1. bare (100) face of TiN, tricarbonyl(trimethylenemethane)ruthenium adsorbed on a full inhibitor layer of acetone (bound by acetone → C3H5O* + ½ H2; 3.4 per nm²), less one molecule per cell,, slab cell with a surface area of 1.78 nm²: r2SCAN+rVV10 shortest O–Ti distance between the molecule and the surface (O in the molecule, Ti in the surface) 2.44 angstrom, h(Ru) of the precursor above the uppermost heavy atom of the unperturbed layer 1.2 angstrom, net QTAIM (Bader) charge of the adsorbed species -0.06 e